First-principles data

Q: What does r2SCAN give for Ti2SiO6 (Cc) (remark: doubtful: it includes the strain energy of another functional's geometry)?
A: The E_mix (ref. SiO₂ and TiO₂, both C2/c) is 9.656 meV/atom.